{"compound": "Sc6Ga5Al", "space_group": "No. 71", "method": "r2SCAN", "mean Bader charge on scandium atoms [e]": 1.35, "mean Bader charge on gallium atoms [e]": -1.40, "mean Bader charge on aluminum atoms [e]": -1.10}
{"compound": "Ba2SrSn2", "space_group": "No. 127", "method": "r2SCAN", "mean Bader charge on barium atoms [e]": 1.14, "mean Bader charge on strontium atoms [e]": 1.06, "mean Bader charge on tin atoms [e]": -1.59}
{"compound": "La4Ce3YN8", "space_group": "No. 166", "method": "r2SCAN", "mean Bader charge on lanthanum atoms [e]": 1.71, "mean Bader charge on cerium atoms [e]": 1.87, "mean Bader charge on yttrium atoms [e]": 1.95, "mean Bader charge on nitrogen atoms [e]": -1.80}
{"compound": "VMoB2", "space_group": "No. 26", "method": "r2SCAN", "mean Bader charge on vanadium atoms [e]": 1.17, "mean Bader charge on molybdenum atoms [e]": 0.65, "mean Bader charge on boron atoms [e]": -0.91}
{"compound": "K3Tl3RuO8", "space_group": "No. 12", "method": "r2SCAN", "mean Bader charge on potassium atoms [e]": 0.84, "mean Bader charge on thallium atoms [e]": 1.44, "mean Bader charge on ruthenium atoms [e]": 1.95, "mean Bader charge on oxygen atoms [e]": -1.10}
{"compound": "ordered Sr0.5Ca0.5CO3", "space_group": "No. 26", "method": "r2SCAN", "mean Bader charge on strontium atoms [e]": 1.69, "mean Bader charge on calcium atoms [e]": 1.67, "mean Bader charge on carbon atoms [e]": 2.35, "mean Bader charge on oxygen atoms [e]": -1.34}
{"compound": "Hf3Cu4Ge2", "space_group": "No. 189", "method": "r2SCAN", "mean Bader charge on hafnium atoms [e]": 1.53, "mean Bader charge on copper atoms [e]": -0.47, "mean Bader charge on germanium atoms [e]": -1.36}
{"compound": "LaNiPdSnSb", "space_group": "No. 129", "method": "r2SCAN", "mean Bader charge on lanthanum atoms [e]": 1.55, "mean Bader charge on nickel atoms [e]": -0.62, "mean Bader charge on palladium atoms [e]": -0.58, "mean Bader charge on tin atoms [e]": -0.09, "mean Bader charge on antimony atoms [e]": -0.27}